When Li6NiBr8 (space group Fm-3m) is calculated with r²SCAN+U, the net magnetic moment is 0.00 μB/atom.